Computed values

Crystal & Symmetry & System & Theory & Remark & Result \\
\hline
ordered Cd0.5Zn0.5SnAs2(101) surface & I-4 & a half layer of As termination above Zn, As and Sn, from the bulk band edges & HSE06 hybrid DFT & - & electron affinity 4.38 eV \\
eta-carbide-type W3Fe3N(100) surface & - & N (out of Fe2N2) termination above 2 Fe and, on the other side, Fe2N (out of Fe2N2) termination above 2 Fe & r2SCAN meta-GGA & - & mean surface energy 2.92 J/m²; mean tensile surface stress averaged over directions 2.5 N/m \\
indium germanate & Fd-3m & hydrogen at an interstitial site & r2SCAN with HSE06 band edges & - & transition level above valence band (+1/0) 3.08 eV; transition level below conduction band (+1/0) 0.01 eV \\
orthorhombic copper zinc silicon sulfide & - & hydrogen at an interstitial site, growth conditions most conducive to defect formation & r2SCAN with HSE06 band edges & - & formation energy with Fermi level at valence band top (charge +1) 1.02 eV; formation energy with Fermi level at valence band top (charge -1) 3.27 eV \\
LiAlGe & F-43m & Pr on Li's site, in the growth that favours it most & r2SCAN with HSE06 band edges & further charges may be stable & formation energy with Fermi level in mid gap 3.02 eV \\
Cu2MoS4 & P-42m & Tm on Cu's site & r2SCAN+rVV10 with HSE06 band edges & further charges may be stable; 4f levels left out & transition level above valence band (+2/+1) 0.65 eV; transition level below conduction band (+2/+1) 1.17 eV; transition level above valence band (+1/0) 1.46 eV; transition level below conduction band (+1/0) 0.37 eV \\
β-tin & - & dilute-limit Ga incorporation & r2SCAN meta-GGA & it replaces Sn & heat of solution from its element 0.20 eV; change of volume -9.5 Å³ per solute atom; strongest binding with a neighbouring vacancy -0.03 eV \\
BiSnBS4 & P21 & bismuth vacancy, growth conditions most conducive to defect formation & r2SCAN+rVV10 with HSE06 band edges & further charges may be stable & formation energy with Fermi level in mid gap 1.38 eV \\
m-zirconium dioxide & - & defect pair of a zirconium vacancy and silicon at the zirconium position & PBE0 & Si_Zr–v_Zr(-4) may not be converged; v_Zr can rearrange into a lower defect & binding energy (positive if they attract) (Si_Zr(0) + v_Zr(-4) → Si_Zr–v_Zr(-4)) 2.14 eV \\
Cu3Au-type Ni3Sn(110) surface & - & a half layer of NiSn termination above 2 Ni & r2SCAN meta-GGA & - & tensile surface stress averaged over directions 1.6 N/m \\
Y5Rh2In4(110) surface & Pbam & 2 In termination above Rh & r2SCAN meta-GGA & - & work function 3.93 eV \\
diamond cubic Si & Fd-3m & Au on Si's site next to interstitial Fe & r2SCAN meta-GGA & at or just beyond a band edge in HSE06 & transition level above valence band (+2/+1) -0.16 eV; transition level above valence band (-1/-2) 0.96 eV \\
CaS3O10(10-1) surface & P21/c & a half layer of O termination above a half layer of O, O, S3O2, CaO4, 2 O, CaO4, S3O2, O and 2 O & r2SCAN meta-GGA & - & outer atoms move out from slab middle (O) -0.02 Å \\
Ca4Mg[B4O6(OH)6](CO3)2 & C2/m & (100) surface, ending in H over 2 O & r2SCAN+rVV10 & - & filled surface states above valence top 0.55 eV; empty surface states below conduction bottom 0.34 eV; tensile surface stress averaged over directions 0.7 N/m \\
calcite-type indium borate & - & tin at the indium position, growth conditions most conducive to defect formation & r2SCAN with HSE06 band edges & further charges may be stable & formation energy with Fermi level at valence band top (charge +1) -3.07 eV; formation energy with Fermi level at valence band top (charge -1) 5.45 eV \\
Nb2RhPt(112) surface & I4/mmm & Nb2RhPt termination above Nb2RhPt & r2SCAN meta-GGA & - & surface energy 2.40 J/m2 \\
ZnIn2Se2S2 & P1 & Sn on In's site, site 1a at 0.5 0.49 0.0, in the growth that favours it most & r2SCAN+rVV10 with HSE06 band edges & further charges may be stable & formation energy with Fermi level in mid gap 0.34 eV \\
C8H4ClN2OTl(012) surface & P21/c & H termination above 2 H (out of TlH2), Tl (out of TlH2) and C, from the bulk band edges & HSE06 hybrid DFT & - & electron affinity 2.19 eV \\
YMgGa(10-10) surface & P-62m & Ga termination above Y and, on the other side, Mg termination above YMgGa & r2SCAN meta-GGA & - & mean surface energy 1.37 J/m²; mean tensile surface stress averaged over directions 0.8 N/m \\
NaCa2Si3O8(OH) & P-1 & hydrogen vacancy, growth conditions most conducive to defect formation & r2SCAN with HSE06 band edges & - & formation energy with Fermi level in mid gap 0.07 eV \\
SrSc2Se4(101) surface & Pnma & Se termination above ScSe, from the bulk band edges & HSE06 hybrid DFT & - & ionization energy 5.94 eV \\
WTeO6(10-10) surface & R-3 & 2 O termination above WTeO2 & r2SCAN meta-GGA & - & filled surface states above valence top 1.08 eV; tensile surface stress averaged over directions -1.9 N/m \\
PdRhO2 & R-3m & (10-11) surface, ending in half a plane of Rh over O & r2SCAN meta-GGA & - & tensile surface stress averaged over directions -0.5 N/m \\
InGaZnO4 & P2/m & N on O's site next to interstitial H, an ordered alloy & HSE06 hybrid DFT & - & metastable transition level above valence band (+1/0) 0.62 eV; metastable transition level below conduction band (+1/0) 2.36 eV \\
W2MoCoB3(001) surface & Cmcm & a half layer of Co termination above WB & r2SCAN meta-GGA & - & outer atoms move out from slab middle (Co) -0.19 Å \\
SrGaH5(001) surface & Pnma & Sr termination above 2 H, from the bulk band edges & HSE06 hybrid DFT & - & electron affinity 0.50 eV \\
cobalt phosphoselenide & Pbca & nitrogen at the selenium position, growth conditions most conducive to defect formation & r2SCAN with HSE06 band edges & further charges may be stable & formation energy with Fermi level in mid gap 3.14 eV \\
Zn3SeS2(101) surface & Cc & Zn3SeS2 termination above Zn3SeS2, from the bulk band edges & HSE06 hybrid DFT & - & ionization energy 6.56 eV \\
dibarium silicide & Pnma & phosphorus at the silicon position, growth conditions most conducive to defect formation & r2SCAN with HSE06 band edges & further charges may be stable & formation energy with Fermi level at valence band top (charge +1) -0.20 eV; formation energy with Fermi level at valence band top (charge 0) 0.10 eV \\
rutile titanium dioxide & P42/mnm & defect pair of magnesium at the titanium position and magnesium at the titanium position & r2SCAN meta-GGA & sensitive to the host's soft mode; the host may rearrange around Mg_Ti–Mg_Ti(0) & metastable transition level above valence band (0/-1) -0.03 eV \\
Ga2AlSb3 & I-4m2 & gallium-on-aluminum antisite, growth conditions most conducive to defect formation & r2SCAN+rVV10 with HSE06 band edges & - & formation energy with Fermi level in mid gap -0.03 eV \\
CuBSeS & Cc & nitrogen at the selenium position & r2SCAN with HSE06 band edges & - & transition level above valence band (0/-1) 0.07 eV; transition level below conduction band (0/-1) 2.31 eV \\